optB88-vdW run on Nb6Si2CN3 [Amm2] (remark: doubtful: it includes the strain energy of another functional's geometry) finished: energy of mixing from Nb2CN and Nb2SiN in the Amm2 structure = 153.3 meV/atom
PBE run on orthorhombic SrRuO3 [Pnma, No. 62], (001) surface plane, d_slab = 11.2 Å finished: work function = 4.32 eV [experiment: SrRuO3 (Pnma): work function 4.95 eV]